Calculated properties

Formula & Space group & Case & Theory & Remark & Direction-averaged surface stress (tensile positive) [N/m] \\
\hline
tetragonal InPd$_{2}$La$_{2}$ & P4/mbm, no. 127 & (100) face, half a plane of In termination above Pd & DFT-r2SCAN & - & 0.4 \\
orthorhombic Ga$_{3}$LaSr & Cmcm, no. 63 & (110) face, La termination above Sr & DFT-r2SCAN & - & 0.3 \\
hexagonal ZnTi$_{2}$C & P6$_{3}$/mmc, no. 194 & (10-10) face, Zn (out of Ti$_{2}$Zn) termination above 2 Ti (out of Ti$_{2}$Zn) and 2 C & DFT-r2SCAN & - & 0.0 \\
monoclinic FeSc$_{2}$Ge$_{2}$ & C2/m, no. 12 & (20-1) face, Sc termination above Ge & DFT-r2SCAN & - & 0.8 \\
Cs2SnI6 & Fm-3m & (110) surface, ending in half a plane of I over Cs2SnI2 & r²SCAN+rVV10 & - & 0.0 \\
NbMn2P12 & C2/c & (10-1) surface, ending in P over 3 P & DFT-r2SCAN & - & 0.0 \\
tetragonal PtNi & I4$_{1}$/amd, no. 141 & (001) face, PtNi termination above PtNi & DFT-r2SCAN & - & 2.5 \\
CdGeAsP & I212121 & (001) surface, ending in half a plane of As over CdGe & DFT-r2SCAN & - & 1.3 \\
angelellite (Fe$_{4}$O$_{11}$As$_{2}$) & - & (10-2) face, O termination above O and O & r²SCAN+U & - & 2.4 \\
orthorhombic iodosyl trifluoride & P2$_{1}$2$_{1}$2$_{1}$, no. 19 & (010) face, F termination above F, I and O & r²SCAN+rVV10 & - & 0.1 \\
tetragonal InMgSc$_{6}$ & P4/mmm, no. 123 & (101) face, half a plane of ScMg termination above 2 Sc & DFT-r2SCAN & - & 1.1 \\
CrF5 & Pbcm & (010) surface, ending in 2 F over F and Cr & r²SCAN+U+rVV10 & - & 0.1 \\
BaZn2 & C2/c & (110) surface, ending in Ba over Zn & DFT-r2SCAN & - & 0.9 \\
tetragonal AlZnIr$_{2}$Ni$_{2}$Ti$_{2}$ & P-4m2, no. 115 & (112) face, AlZnIr2Ni2Ti2 termination above AlZnIr2Ni2Ti2 & DFT-r2SCAN & - & 2.7 \\
orthorhombic Pt$_{2}$PdCaO$_{6}$ & Cmmm, no. 65 & (001) face, half a plane of Pt$_{2}$O$_{2}$ termination above CaPdO$_{4}$ & DFT-r2SCAN & - & 0.2 \\
tetragonal Ca$_{4}$SbAsO & I4mm, no. 107 & (110) face, half a plane of Ca termination above Ca$_{2}$SbAsO & DFT-r2SCAN & - & 0.4 \\
CsDyZnSe3(010) surface & Cmcm & terminated by Cs over 2 Se & r²SCAN+rVV10 & 4f levels left out & -0.2 \\
Co5B16 & Pmma & (001) surface, ending in B (out of 3 B) over B, 2 Co, half a plane of B, 2 B, 4 B, 2 B (out of 3 B) and 2 B & DFT-r2SCAN & - & 1.8 \\
Ba2ZnSb2 & Ibam & (010) surface, ending in Ba over Sb & r²SCAN+rVV10 & - & 0.5 \\
BiVO4 & Pbcn & (001) surface, ending in O over O and BiV & DFT-r2SCAN & - & 0.8 \\
cubic holmium dihydride & - & (100) face, half a plane of Ho termination above 2 H & DFT-r2SCAN & - & 0.5 \\
Fe6GaSi & P4/mmm & (101) surface, ending in half a plane of Fe over 2 Fe and GaSi & DFT-r2SCAN & - & 0.7 \\
cubic GaCr$_{3}$ & Pm-3n, no. 223 & (111) face, half a plane of Cr termination above Ga & DFT-r2SCAN & - & 0.8 \\
Ni20AlB14 & Fm-3m & (100) surface, ending in B over 4 B & DFT-r2SCAN & - & 3.4 \\